First-principles data

Formula  Space group  System  Method  Workfunction [eV]
InGa2P2As  Imm2  (010) surface plane, 6.0 Å thick film  PBEsol+D3(BJ)  5.01